Calculated properties

## β-indium monoselenide, substitutional Hg impurity at the In site, 1 of 16 replaced
r2SCAN+D3(BJ) results
remark: doubtful
ΔE_sub: 1.45 eV

## Ag2SnSiTe4 in Fmm2, substitutional Al impurity at the Sn site, 1 of 4 replaced
MACE-MPA-0 (machine-learned potential) results
ΔE_sub: -0.14 eV

## tribarium silicate in I4/mcm, substitutional Na impurity at the Ba site (10-fold site), 1 of 12 replaced
MACE-MPA-0 (machine-learned potential) results
ΔE_sub: 2.86 eV

## trigonal GST-147, substitutional Pt impurity at the Ge site, 1 of 4 replaced
hybrid DFT (HSE06) results
remark: doubtful: it includes the strain energy of another functional's geometry
ΔE_sub: 0.34 eV

## Cu3SbSe4 in I-42m, Ga substituting for Cu (site 2 of 2), 1 in 12
DFT-PBEsol results
ΔE_sub: -0.37 eV

## hexagonal germanium oxide, substitutional vanadium impurity at the Ge site, 1 of 9 replaced
vdW-DF-cx results
remark: doubtful: it includes the strain energy of another functional's geometry
ΔE_sub: -1.65 eV

## Cu3NbS2Te2 in Cmm2, substitutional I impurity at the Te site, 1 of 8 replaced
hybrid DFT (HSE06) results
remark: doubtful: it includes the strain energy of another functional's geometry
ΔE_sub: 0.99 eV

## Mg2HgSe3 in Cc, substitutional Cd impurity at the Hg site, 1 of 6 replaced
MACE-MPA-0 (machine-learned potential) results
ΔE_sub: -0.89 eV

## Nb3Rh in Pm-3n, Ta substituting for Nb, 1 in 24
DFT-PBEsol results
ΔE_sub: -0.08 eV

## B2 ruthenium aluminide, substitutional Cu impurity at the Al site, 1 of 16 replaced
r2SCAN+SOC results
ΔE_sub: 2.39 eV

## MoPd6Al in P4/mmm, substitutional Ta impurity at the Mo site, 1 of 4 replaced
DFT (LDA) results
remark: doubtful: it includes the strain energy of another functional's geometry
ΔE_sub: -1.98 eV

## lead(IV) oxide in Pnnm, substitutional F impurity at the O site, 1 of 16 replaced
DFT-PBEsol results
ΔE_sub: -2.15 eV

## Mo3VSeTe7 in P3m1, substitutional S impurity at the Te site (site 6 of 7), 1 of 21 replaced
r2SCAN+rVV10 results
ΔE_sub: -1.13 eV

## Pt2AgB in P21/m, Zn substituting for Ag, 1 in 8
PET-OMAD-S (machine-learned potential) results
ΔE_sub: -0.56 eV

## Ga4Al2N5P in R3, substitutional As impurity at the N site (site 3 of 3), 1 of 10 replaced
MS-B86bl results
remark: doubtful: it includes the strain energy of another functional's geometry
ΔE_sub: 2.12 eV

## SnGa2O4 in Ama2, substitutional Cl impurity at the O site (site 1 of 3), 1 of 24 replaced
DFT-PBEsol results
ΔE_sub: 3.29 eV